r²SCAN predicts that hexagonal PaZn3 (P63/mmc) has a net magnetization of 0.00 μB per atom.

PBEsol predicts that hexagonal LaSi2 (P6/mmm) has a net magnetization of 0.00 μB per atom.

r2SCAN+rVV10 predicts that matlockite-type BaIF (P4/nmm) has a ΔHf of -3.24 eV/atom.

r²SCAN gives cubic WGa4 (Im-3m) a ρ of 7.70 g/cm^3, a cohesive energy per atom of 3.96 eV/atom and a total DOS at the Fermi energy of 0.045 per eV per atom.

DD-r2SCANH with spin-orbit coupling gives tetragonal Li7Ag2As3 (I-4m2) a DD-r2SCANH minimum direct gap minus fundamental gap of 0.00 eV.

r2SCAN+rVV10 predicts that hexagonal Zr2SnN (P63/mmc) has a ΔHf of -1.28 eV/atom.

HSE06 predicts that trigonal HgAs2O6 (P-31m) has a calculated electronic band gap of 2.60 eV.

r2SCAN+rVV10 predicts that ZrTiSe2S4 (Pm) has a vertical energy spacing from the valence band edge to the next band below of 0.34 eV, a minimum energy separation to the next conduction band for states near the CBM of 0.30 eV, a minimum splitting between the top two valence bands near the VBM of 0.34 eV and an average in-plane electron effective mass of 0.20 m_0.

r2SCAN+rVV10 gives HgCrO4 (C2/c) a calculated electronic band gap of 2.59 eV.

r²SCAN predicts that tetragonal ScRh2In (P4/mmm) has a phonon-limited electrical resistivity at room temperature in the lowest-resistivity direction of 10.87 uOhm cm, a ρ_max/ρ_min over crystal directions of 14.10, a phonon contribution to the resistivity at 77 K (Ziman formula, r2SCAN meta-GGA) of 2.59 uOhm cm, a r2SCAN relative temperature coefficient of the electron-phonon resistivity, d(ln ρ)/dT, at room temperature of 0.36 % per K, a Drude momentum relaxation time at room temperature calculated with r²SCAN of 26.2 fs and a ħω_p (r²SCAN) of 3.45 eV.

r²SCAN gives rhombohedral Hf5CN4 (R-3m) an average volume per atom of 11.8 Å³/atom.

r²SCAN predicts that half-Heusler MgPtSb has an average volume per atom of 20.8 Å³/atom.